First-principles data

[PBEsol+SOC] trigonal BaMnZnF6 in No. 149: magnetization M = 0.56 Bohr magnetons per atom